{"compound": "tetragonal Ag₈Zr", "space_group": "I4/mmm", "method": "HSE", "lowest q = 0 optical phonon frequency ν_opt (minus sign if imaginary) [cm-1]": 70.73}
{"compound": "tetragonal MnPt₂PdCo₂", "space_group": "P4mm", "method": "rVV10", "lowest q = 0 optical phonon frequency ν_opt (minus sign if imaginary) [cm-1]": 67.33}